Simulation summary

When one Ta atom on free-standing 1L 1H-MoS₂ with a 21.8°-misoriented 5-7 tilt boundary with Mo-Mo bonds (saddle-point geometry for through-sheet diffusion) is calculated with r²SCAN+rVV10, the ΔE_def(sheet) is 3.74 eV.
When individual Au atom on a free-standing 1H-MoS₂ monolayer in which O occupies one S site of the upper S plane (saddle-point geometry for through-sheet diffusion) is calculated with r²SCAN+rVV10, the ΔE_def(sheet) is 7.59 eV.
We ran r²SCAN+rVV10 on lone Zn atom on a substrate-free pristine 1H-WS₂ single layer (saddle-point geometry for through-sheet diffusion) and found that its ΔE_def(sheet) is 7.57 eV.
We ran r²SCAN+rVV10 on Rh/1T-PtS₂ monolayer with one upper-face S monovacancy (one Rh atom, no substrate) (saddle-point geometry for through-sheet diffusion) and found that its ΔE_def(sheet) is 4.65 eV.
When isolated Mo atom on substrate-free 1H-MoS₂ single layer with a through-thickness S divacancy, one S atom missing from each face at the same lateral site (saddle-point geometry for through-sheet diffusion) is calculated with r²SCAN+rVV10, the ΔE_def(sheet) is 3.84 eV.
We ran r²SCAN+rVV10 on lone Co atom on a substrate-free pristine 1H-WS₂ single layer (saddle-point geometry for through-sheet diffusion) and found that its ΔE_def(sheet) is 3.41 eV.
We ran r²SCAN+rVV10 on one Ir atom on free-standing pristine monolayer h-BN, at 6% biaxial tension (at the transition state for passing through) and found that its ΔE_def(sheet) is 8.26 eV.
When a single Cu adatom on suspended single-layer 1H-MoS₂ containing one S vacancy in its upper face, at 2% biaxial tension (saddle-point geometry for through-sheet diffusion) is calculated with r²SCAN+rVV10, the ΔE_def(sheet) is 4.25 eV.
We ran r²SCAN+rVV10 on isolated Au atom on a suspended pristine 1T-TiS₂ monolayer (saddle-point geometry for through-sheet diffusion) and found that its ΔE_def(sheet) is 3.41 eV.
When one Sb atom on suspended single-layer 1H-MoS₂ with a pair of neighbouring V_S in the upper face (saddle-point geometry for through-sheet diffusion) is calculated with r²SCAN+rVV10, the ΔE_def(sheet) is 6.67 eV.
When Li/1T-PtSe₂ monolayer with one upper-face Se monovacancy (one Li atom, no substrate) (saddle-point geometry for through-sheet diffusion) is calculated with r²SCAN+rVV10, the ΔE_def(sheet) is 0.67 eV.
When one Ru adatom on freestanding perfect h-BN monolayer with the in-plane lattice expanded by 2% biaxially (saddle-point geometry for through-sheet diffusion) is calculated with r²SCAN+rVV10, the ΔE_def(sheet) is 10.94 eV.